formula, space group, theory, bulk modulus K [GPa]
ordered W₀.₅Mo₀.₅Te₂, P6̄m2, rev-vdW-DF2, 40